Calculated properties

r2SCAN+rVV10 run on α-cristobalite SiO2(101) with 4.9 single Si-OH groups per nm², reaction O-InMe2* + O3 → O-InMe(CH2-OOOH)* (oxidant's insertion; following O-H* + InMe3 → O-InMe2* + CH4; the grafted In is bonded to one O and one OH of the surface), slab model with a 1.63 nm² lateral cell finished: transition-state Bader charge of the reacting C atom = -0.47 e, transition-state Bader charge of the reacting H atom = 0.38 e